Computed values

| Formula | Case | Method | Remark | Result |
|---|---|---|---|---|
| CH4* → CH3* + H* over Rh(111) with a CH3 precoverage of 7.9 per nm² | simulation cell of 1.01 nm² in the surface plane | rev-vdW-DF2 | this method missed its lab check on clean surfaces' barriers; the layer rearranges into a higher form than its reference, and a lower one may exist; the barrier may be too high, as the path starts above the reactants' lowest state; the search may have missed a lower arrangement of the layer | reverse activation barrier from the separately adsorbed products 0.34 eV |
| Si2H6* → SiH3SiH2* + H* on Mo(110) precovered with 4.5 N(CH3)2/nm² | simulation cell of 1.12 nm² in the surface plane | rev-vdW-DF2 | this method missed its lab check on clean surfaces' barriers; the layer rearranges into a higher form than its reference, and a lower one may exist; an adsorbed state may be short-lived; the saddle is mainly another motion than the bond's breaking | reverse activation barrier from the separately adsorbed products 2.73 eV |
| reaction Ni(acac)* → Ni* + acac* on Al/Ni-terminated NiAl(110) precovered with 12.8 Al per nm² | 0.94 nm² cell, acac: acetylacetonate | RPBE//rev-vdW-DF2 | the surface itself rearranges | reverse activation barrier from the separately adsorbed products 0.84 eV |
| reaction Ru(cyclo[CH2CHCHCHCHCH])* → Ru* + cyclo[CH2CHCHCHCHCH]* on Ru(0001) precovered with 9.8 O per nm² | simulation cell of 1.02 nm² in the surface plane | optB88-vdW//rev-vdW-DF2 | the same calculation in rev-vdW-DF2 missed its lab check on clean surfaces' barriers; the layer rearranges into a higher form than its reference, and a lower one may exist; an adsorbed state may be short-lived; the barrier may be too high, as the path starts above the reactants' lowest state; DFT didn't follow the whole path | reverse activation barrier from the separately adsorbed products 1.88 eV |
| the reaction N2* → 2 N* on Si-terminated tetragonal MoSi2(112) precovered with 9.7 N per nm² | 1.24 nm² cell | optB88-vdW//rev-vdW-DF2 | the same calculation in rev-vdW-DF2 missed its lab check on clean surfaces' barriers; the surface itself rearranges; the layer rearranges into a lower form than its reference; the layer has a lower arrangement that the search missed; may include a further rebuilding of the surface | reverse activation barrier from the separately adsorbed products 1.82 eV |
| SiH4* dissociation to SiH3* + H* over Ti-precovered (17.6 nm⁻²), Si-terminated C54-TiSi2(111) | simulation cell of 1.36 nm² in the surface plane | optB88-vdW//rev-vdW-DF2 | the same calculation in rev-vdW-DF2 missed its lab check on clean surfaces' barriers; the program warned about an electronic state; an adsorbed state may be short-lived; the saddle is mainly another motion than the bond's breaking | reverse activation barrier from the separately adsorbed products 2.45 eV |
| the reaction Sc(cyclo[CCHCHCHCH])* → Sc* + cyclo[CCHCHCHCH]* on Al/Sc-terminated Al3Sc(111) precovered with 10.3 N per nm² | 1.16 nm² cell | r²SCAN+rVV10//rev-vdW-DF2 | the same calculation in rev-vdW-DF2 missed its lab check on clean surfaces' barriers; the surface itself rearranges; the barrier may be far too high, as the path may not begin at the reactant's lowest pose; the saddle has no imaginary mode on a rigid slab; the layer rearranges into a higher form than its reference, and a lower one may exist; may include a further rebuilding of the surface | reverse activation barrier from the separately adsorbed products 1.39 eV |
| the reaction CH2CHCH2* → CH2CHCH* + H* on Co/Si-terminated CoSi(100) precovered with 13.7 Si per nm² | 1.17 nm² cell | RPBE//rev-vdW-DF2 | the surface itself rearranges; the barrier may be far too high, as the path may not begin at the reactant's lowest pose | reverse activation barrier from the separately adsorbed products 1.87 eV |
| H-H bond scission in adsorbed H2 to give 2 H* on Ir(111) precovered by 7.8 F nm⁻² | simulation cell of 1.03 nm² in the surface plane | rev-vdW-DF2 | this method missed its lab check on clean surfaces' barriers | reverse activation barrier from the separately adsorbed products 0.27 eV; energy of the activated complex relative to the reactant in the gas phase -0.66 eV |
| formation of SiH2Cl* and Cl* from SiH2Cl2* on the Ni/Si-terminated NiSi(111) slab at an initial coverage of 2.6 Si* per nm² | simulation cell of 1.16 nm² in the surface plane | RPBE//rev-vdW-DF2 | - | reverse activation barrier from the separately adsorbed products 1.67 eV; energy of the activated complex relative to the reactant in the gas phase 1.19 eV |